According to PBEsol+DMFT, Ti2RuCoSb2 (R3m) (on the lattice of Ti2FeCoSb2) has a largest lasting moment of a d shell in the paramagnet of 0.223 μB, a largest instantaneous moment of a d shell of 1.613 μB and a mass enhancement of the quasiparticles of 1.165.